First-principles data

At the r2SCAN level, substitutional aluminum on the zinc site (AlZn) (site 3 of 6) in Zn8SSe7 (space group P1, #1) (1 in 24) shows a lattice constant a of 6.921 Å, a lattice constant b of 7.665 Å, a lattice constant c of 7.665 Å, a mean distance from the doped site to its 4 nearest neighbours of 2.418 Å and a change in volume per atom of 1.132 %. According to rev-vdW-DF2, Mg3PdCu (space group Cmcm, #63) has a density of states within about 0.2 eV of the Fermi level of 0.339 states/eV per atom. According to MS1, substitutional chlorine on the oxygen site (ClO) in pyrite-type lead dioxide (space group Pa-3, #205) (1 in 16) has a computed gap between filled and empty levels of 0.000 eV. At the HSE06+D3(BJ) level, a two-dimensional crystal of PtV2Se6 (space group C2/m, #12) (1 layer) shows a density of states within about 0.2 eV of the Fermi level of 0.120 states/eV per atom, a spin polarisation near the Fermi level of 13.94 % and a largest spin moment on one atom of 1.490 μB. At the BEEF-vdW level, Ti9ScAl26 (space group I4/mmm) shows a density of states within about 0.4 eV of the Fermi level of 0.517 states/eV per atom. At the PBEsol level, a (10-10) slab of V3Mo3Si2 (space group R32, #155) (3.9 Å film) shows a surface energy of 2.98 J/m². According to r2SCAN+SOC, Ag3Al5 (space group Cm) has a density of states within about 0.2 eV of the Fermi level of 0.239 states/eV per atom. According to PBEsol, CoPt3CuNi3 (space group C2, #5) (remark: doubtful: it relaxed to a cell whose proportions differ from the given one's by over 8%) has an energy of formation of -0.06 eV per atom. According to PBEsol, substitutional palladium on the platinum site (PdPt) in RuPtAl2 (space group P4/mmm, #123) (1 in 8) has a density of states within about 0.4 eV of the Fermi level of 0.200 states/eV per atom. According to HSE06, Ge substituting for Al (site 1 of 2) in Al (space group P4132) (1 in 40) (remark: doubtful: it includes the strain energy of another functional's geometry) has a substitution energy of 0.37 eV. At the r2SCAN-L level, Mg3Pd3Ga2 (space group Cmcm, #63) (remark: doubtful: it includes the strain energy of another functional's geometry) shows an energy of formation of -0.53 eV per atom. At the WC level, MoBiF6 (space group R-3, #148) shows a mean electron mass of 0.93 electron masses. At the PBEsol level, a neutral gold-site vacancy (VAu) (next to 3 Al, 3 Au and 3 Ga) in Au3GaAl2 (space group P2_1/m, #11) (24-atom cell) shows a density of states within about 0.4 eV of the Fermi level of 0.290 states/eV per atom. At the PET-MAD-S 1.6 (machine-learned potential) level, InGaBi2 (space group I-42d, #122) shows an elastic constant C44 of 26.65 GPa, a Poisson's ratio (Hill average) of 0.266, a longitudinal speed of sound in a polycrystal of 2.983 km/s, a transverse speed of sound in a polycrystal of 1.684 km/s and an elastic Debye temperature of 170.3 K. At the BEEF-vdW level, Fe3RuCo2Ni2 (space group Fmm2) (remark: doubtful: it includes the strain energy of another functional's geometry) shows an energy of mixing from Ru2CoNi and Fe2CoNi in the Pmmm structure of 26.03 meV/atom. According to HSE06, substitutional bismuth on the scandium site (BiSc) (8-fold site) in Sc5Si3 (space group P6_3/mcm, #193) (3.33% Bi) has a density of states within about 0.4 eV of the Fermi level of 0.438 states/eV per atom. At the r2SCAN level, substitutional bismuth on the antimony site (BiSb) (8-fold site) in Ce3TiSb5 (space group P6_3/mcm, #193) (1 in 20) shows a density of states within about 0.4 eV of the Fermi level of 0.768 states/eV per atom, a spin polarisation near the Fermi level of 57.79 %, a net spin moment of the cell of 11.02 μB and a largest spin moment on one atom of 0.881 μB. According to LDA, substitutional ruthenium on the gallium site (RuGa) (site 2 of 2) in CaGa4O7 (space group C2/c, #15) (1 in 16) (remark: doubtful: differences from other cells or methods may come from unequal k-meshes, smearings or other settings) has a largest spin moment on one atom of 0.694 μB. According to LDA, substitutional indium on the aluminum site (InAl) (next to 6 Al, 2 Ir and 5 Pd) in IrPd3Al4 (space group R3, #146) (1 in 16) has a density of states within about 0.4 eV of the Fermi level of 0.381 states/eV per atom. At the r2SCAN+D3(BJ) level, a neutral zirconium-on-barium antisite (ZrBa) in Ba2YZrO6 (space group C2/m, #12) (30-atom cell, from the pure elements) (remark: doubtful: it includes the strain energy of another functional's geometry) shows a defect formation energy of -4.55 eV. At the r2SCAN level, a neutral oxygen-site vacancy (VO) (site 2 of 4) in WRuIr2O8 (space group Cmm2, #35) (24-atom cell, from the pure elements) shows a defect formation energy of 3.63 eV. At the HISS level, a (100) film of SrMg2PtGa (about 9 Å thick, with Si for the outermost Ga) shows a computed band gap of 0.00 eV. At the r2SCAN level, a (101) slab of W2Co (space group I4/mcm, #140) (5.5 Å film) shows a work function of 4.71 eV. At the r2SCAN level, Sr2In (space group P31m, #157) shows a density of states within about 0.4 eV of the Fermi level of 0.853 states/eV per atom. At the r2SCAN level, a neutral tantalum-site vacancy (VTa) in ZnTa2N4 (space group Fd-3m, #227) (28-atom cell) (remark: doubtful: the moment doesn't fit the electron count, so bands are partly filled on this k-mesh) shows a net spin moment of the cell of 3.243 μB and a largest spin moment on one atom of 0.538 μB. According to r2SCAN, substitutional lead on the antimony site (PbSb) in Ca6NiSb2 (space group P-62m, #189) (1 in 12) has a lattice constant a of 8.305 Å, a lattice constant c of 4.476 Å, a mean distance from the doped site to its 9 nearest neighbours of 3.316 Å and a change in volume per atom of 0.285 %. According to LDA, Zr2N2S (space group P-3m1) (remark: doubtful: it includes the strain energy of another functional's geometry) has an energy of formation of -2.04 eV per atom. At the PBEsol level, the (10-11) surface of IrRhPd (space group P-3m1) (9.2 Å film) shows a computed band gap of 0.00 eV. According to HSE06, Ti2V2C3 (space group C2/m, #12) (remark: doubtful: it includes the strain energy of another functional's geometry) has an energy of formation of -0.88 eV per atom. At the LDA+U level, neutral hydrogen in an interstitial position (H_i) in SrCa2CuF8 (space group P-1, #2) (36-atom cell) shows a net spin moment of the cell of 2 μB and a largest spin moment on one atom of 0.616 μB. According to WC, the (110) surface of PtAu3 (space group Pmmm) (11.6 Å film) has a work function of 5.46 eV. According to PBEsol, a neutral silver-site vacancy (VAg) in AgSn4 (space group C2/m, #12) (30-atom cell, Sn-rich) has a defect formation energy of 0.29 eV.